Mg1 Ni1 O2 in R-3m / r2SCAN / magnetization M: 0.00 μ_B/atom
Li3 O6 Os1 Zn2 in C2/m / r2SCAN / magnetization M: 0.00 μ_B/atom
potassium metaaluminate in I-42d / HSE06 / magnetization M: 0.00 μ_B/atom
CeNi3Cu2 in P6/mmm / r2SCAN / magnetization M: 0.00 μ_B/atom
Al2 Gd6 Pd1 in Immm / r2SCAN / magnetization M: 0.00 μ_B/atom
Lu1 Na1 Te2 in P63/mmc / r2SCAN / magnetization M: 0.00 μ_B/atom
N3 Ta1 Y1 in Pbam / r2SCAN / magnetization M: 0.00 μ_B/atom
Ba10Tb6O15I8 in Pmmm / r2SCAN+rVV10 (remark: 4f moments left out) / magnetization M: 0.00 μ_B/atom